We ran PW6B95-D3(BJ)//ωB97X-D3(BJ) on the post-reactive complex for InF3 + BCl3 → InClF2 + BCl2F (ligand exchange, gas phase) (2S+1 = 1) (remark: not checked against measurements) and found that its enthalpy at 298 K relative to the separated reactants is -192.9 kJ/mol.

We ran r2SCAN-D4//ωB97X-D3(BJ) on the product complex of the gas-phase ligand exchange Hf(N(CH3)2)4 + AlH(CH3)2 → HfH(N(CH3)2)3 + Al(N(CH3)2)(CH3)2 (2S+1 = 1) (remark: not checked against measurements) and found that its enthalpy at 298 K relative to the separated reactants is -159.2 kJ/mol.

We ran PBE0-D3(BJ)//ωB97X-D3(BJ) on the product complex of the gas-phase reaction MoO2Br2 + Si(OH)3(Si(OH)3) → MoO2(Si(OH)3)Br + SiBr(OH)3 (singlet; second reactant: a molecular model of an oxygen vacancy, which is an Si-Si bond; surface modeled: silica) (remark: not checked against measurements) and found that its enthalpy at 298 K relative to the separated reactants is -66.6 kJ/mol.

When the reactant adduct in the vapor-phase protolysis step Ti(CH3O)3F + CH3OH → Ti(CH3O)4 + HF (2S+1 = 1) is calculated with PBE0-D3(BJ)//ωB97X-D3(BJ) (remark: not checked against measurements), the enthalpy at 298 K relative to the separated reactants is -34.2 kJ/mol.

When the reactant complex of the gas-phase reaction MoH2Cp2 + Si(OCH3)(OSiH3)3 → MoH(CH3O)Cp2 + SiH(OSiH3)3 (singlet; second reactant: a molecular model of a methoxy group; surface modeled: silica) is calculated with ωB97M-V//ωB97X-D3(BJ) (remark: not checked against measurements), the enthalpy at 298 K relative to the separated reactants is -34.7 kJ/mol.

When the RC for the gas-phase protolysis Zr(N(CH3)2)4 + HCOOH → Zr(N(CH3)2)3(HCOO) + HN(CH3)2 (2S+1 = 1) is calculated with PW6B95-D3(BJ)//ωB97X-D3(BJ) (remark: not checked against measurements), the enthalpy at 298 K relative to the separated reactants is -44.4 kJ/mol.

When the product complex of the gas-phase abstraction Al(CH3CH(CH3)O)(CH3)2 + NH2 → Al(CH3CH(CH2)O)(CH3)2 + NH3 (spin doublet) is calculated with PBE0-D3(BJ)//ωB97X-D3(BJ) (remark: not checked against measurements), the enthalpy at 298 K relative to the separated reactants is -124.4 kJ/mol.

We ran PBE0-D3(BJ)//ωB97X-D3(BJ) on the reactant complex of the gas-phase protolysis Rh(C2H4)2(acac) + PH3 → Rh(C2H4)2(PH2) + Hacac (singlet; Hacac: acetylacetone (enol), acac: acetylacetonate) (remark: not checked against measurements) and found that its enthalpy at 298 K relative to the separated reactants is -49.9 kJ/mol.

When the reactant complex of the gas-phase oxidative addition MoHCp(CO)2 + N2H4 → MoH(NH2)2Cp(CO)2 (2S+1 = 1) is calculated with PW6B95-D3(BJ)//ωB97X-D3(BJ) (remark: not checked against measurements), the enthalpy at 298 K relative to the separated reactants is -136.7 kJ/mol.

We ran ωB97M-V//ωB97X-D3(BJ) on an intermediate of the gas-phase protolysis PtF6 + HI → PtF5I + HF (triplet, whose only reacting bonds are the old Pt-F and the new H-F) (remark: not checked against measurements; strong spin-orbit coupling is left out) and found that its enthalpy at 298 K relative to the separated reactants is -291.6 kJ/mol.

When the reactant adduct in the vapor-phase protolysis step Ti(NH2)3F + NH3 → Ti(NH2)4 + HF (2S+1 = 1) is calculated with r2SCAN-D4//ωB97X-D3(BJ) (remark: not checked against measurements), the enthalpy at 298 K relative to the separated reactants is -36.2 kJ/mol.

We ran PBE0-D3(BJ)//ωB97X-D3(BJ) on the product complex of the gas-phase protolysis RuOF4 + (CH3)2NNH2 → RuO(CH3N(CH3)NH)F3 + HF (2S+1 = 1) (remark: not checked against measurements) and found that its enthalpy at 298 K relative to the separated reactants is -143.2 kJ/mol.

When the reactant complex of the gas-phase protolysis Co(Me-amd)2 + HCl → Co(Me-amd)Cl + HMe-amd (quartet; HMe-amd: N,N'-dimethylacetamidine, Me-amd: N,N'-dimethylacetamidinate) is calculated with PW6B95-D3(BJ)//ωB97X-D3(BJ) (remark: not checked against measurements), the enthalpy at 298 K relative to the separated reactants is -32.6 kJ/mol.

We ran PW6B95-D3(BJ)//ωB97X-D3(BJ) on the product adduct of the vapor-phase abstraction step WOF4 + SiCl3 → WOF3 + SiCl3F (spin doublet) (remark: not checked against measurements; strong spin-orbit coupling is left out) and found that its enthalpy at 298 K relative to the separated reactants is -133.5 kJ/mol.

When the product complex of the gas-phase ligand exchange Sc(N(CH3)2)3 + Si2H6 → ScH(N(CH3)2)2 + CH3N(CH3)SiH2SiH3 (2S+1 = 1) is calculated with ωB97M-V//ωB97X-D3(BJ) (remark: not checked against measurements), the enthalpy at 298 K relative to the separated reactants is -65.5 kJ/mol.

When the complex of Ga(CH3)3 with atomic fluorine that precedes the gas-phase abstraction yielding Ga(CH2)(CH3)2 and HF (spin doublet) is calculated with r2SCAN-D4//ωB97X-D3(BJ) (remark: not checked against measurements), the enthalpy at 298 K relative to the separated reactants is -297.2 kJ/mol.

When the reactant complex of the gas-phase oxidative addition IrCp(CO) + Cl2 → IrCpCl2(CO) (on the triplet surface) is calculated with r2SCAN-D4//ωB97X-D3(BJ) (remark: not checked against measurements; strong spin-orbit coupling is left out), the enthalpy at 298 K relative to the separated reactants is -3.6 kJ/mol.

We ran PBE0-D3(BJ)//ωB97X-D3(BJ) on the reactant-side complex (gas-phase ligand exchange, Si(CH3)2(OCH3)2 + Al(CH3)3 → Si(CH3)3(OCH3) + Al(CH3O)(CH3)2) (2S+1 = 1) (remark: not checked against measurements) and found that its enthalpy at 298 K relative to the separated reactants is -79.4 kJ/mol.

We ran PW6B95-D3(BJ)//ωB97X-D3(BJ) on the reactant complex of the gas-phase reaction Rh(Me-amd)(CO)2 + HI → RhH(Me-amd)I(CO)2 (oxidative addition) (singlet; Me-amd: N,N'-dimethylacetamidinate) (remark: not checked against measurements) and found that its enthalpy at 298 K relative to the separated reactants is -35.7 kJ/mol.

We ran ωB97M-V//ωB97X-D3(BJ) on an intermediate of the proton-transfer (protolysis) reaction PtHF5 + H2 → PtH2F4 + HF in the gas phase (triplet, whose only reacting bonds are the old Pt-F and the new H-F) (remark: not checked against measurements; a species has a lower, rearranged form; strong spin-orbit coupling is left out) and found that its enthalpy at 298 K relative to the separated reactants is -150.1 kJ/mol.

When the product adduct of the vapor-phase abstraction step RhH(PF3)4 + CH3 → Rh(PF3)4 + CH4 (spin doublet) is calculated with ωB97M-V//ωB97X-D3(BJ) (remark: not checked against measurements), the enthalpy at 298 K relative to the separated reactants is -123.0 kJ/mol.

We ran ωB97M-V//ωB97X-D3(BJ) on the reactant-side complex (gas-phase ligand exchange, WOF4 + SiH(CH3)3 → WH(O)F3 + SiF(CH3)3) (2S+1 = 1) (remark: not checked against measurements) and found that its enthalpy at 298 K relative to the separated reactants is -38.1 kJ/mol.

When the reactant complex of the gas-phase oxidative addition RhCl(CO) + HF → RhHClF(CO) (triplet) is calculated with PW6B95-D3(BJ)//ωB97X-D3(BJ) (remark: not checked against measurements), the enthalpy at 298 K relative to the separated reactants is -43.0 kJ/mol.

When the product complex of the gas-phase abstraction SiH(N(CH3)2)3 + F → Si(N(CH3)2)3 + HF (spin doublet) is calculated with PBE0-D3(BJ)//ωB97X-D3(BJ) (remark: not checked against measurements), the enthalpy at 298 K relative to the separated reactants is -216.2 kJ/mol.

When an intermediate structure in the gas-phase conversion of Ni(CO)3 and HBr into NiHBr(CO)3 by oxidative addition (singlet state, old and new bonds both present) is calculated with r2SCAN-D4//ωB97X-D3(BJ) (remark: not checked against measurements), the enthalpy at 298 K relative to the separated reactants is -22.7 kJ/mol.

We ran PBE0-D3(BJ)//ωB97X-D3(BJ) on the product complex (PC) of the gas-phase ligand-exchange reaction SnCl4 + Al(N(CH3)2)3 ⟶ Sn(N(CH3)2)Cl3 + Al(N(CH3)2)2Cl (2S+1 = 1) (remark: not checked against measurements) and found that its enthalpy at 298 K relative to the separated reactants is -197.6 kJ/mol.

We ran ωB97M-V//ωB97X-D3(BJ) on the reactant complex of the gas-phase protolysis Rh(EtCp)(cod) + HCOOH → Rh(HCOO)(cod) + EtCpH (singlet; EtCpH: 1-ethylcyclopentadiene, cod: 1,5-cyclooctadiene) (remark: not checked against measurements) and found that its enthalpy at 298 K relative to the separated reactants is -35.0 kJ/mol.

We ran ωB97M-V//ωB97X-D3(BJ) on the product complex of the gas-phase ligand exchange Rh(hfac)(CO)2 + SiH2Cl2 → RhCl(CO)2 + SiH2ClOC(CF3)(CHC(CF3)(O)) (singlet; hfac: hexafluoroacetylacetonate) (remark: not checked against measurements) and found that its enthalpy at 298 K relative to the separated reactants is 3.2 kJ/mol.

We ran ωB97M-V//ωB97X-D3(BJ) on the reactant complex of the gas-phase protolysis Rh(CH2CHCHCH2)Cp + CH3C(O)OH → Rh(CH2CHCHCH2)(CH3C(O)O) + CpH (singlet) (remark: not checked against measurements) and found that its enthalpy at 298 K relative to the separated reactants is -33.6 kJ/mol.

We ran ωB97M-V//ωB97X-D3(BJ) on the reactant-side complex (gas-phase ligand exchange, Al(CH3)2Cl + TiCl4 → Al(CH3)Cl2 + Ti(CH3)Cl3) (2S+1 = 1) (remark: not checked against measurements) and found that its enthalpy at 298 K relative to the separated reactants is -47.4 kJ/mol.

We ran PW6B95-D3(BJ)//ωB97X-D3(BJ) on the product complex of the gas-phase silylation Co(acac)2 + SiH2Cl2 → Co(SiHCl2)(acac) + Hacac (quartet; Hacac: acetylacetone (enol), acac: acetylacetonate) (remark: not checked against measurements) and found that its enthalpy at 298 K relative to the separated reactants is 58.3 kJ/mol.

We ran PBE0-D3(BJ)//ωB97X-D3(BJ) on the complex formed between Ga(C2H5)3 and NH2 prior to the gas-phase abstraction yielding Ga(CH3CH)(C2H5)2 and NH3 (spin doublet) (remark: not checked against measurements) and found that its enthalpy at 298 K relative to the separated reactants is -120.4 kJ/mol.